First-principles data

Task: estimate the r²SCAN result for PdAgF4 (space group C2/m).
Answer: bulk modulus 71 GPa